Computed values

Task: estimate the r²SCAN+SOC result for NiSi (nickel monosilicide) (space group Pmmn, orthorhombic).
Answer: mean density of states in a window of roughly ±0.4 eV centred on E_F 0.260 states/eV per atom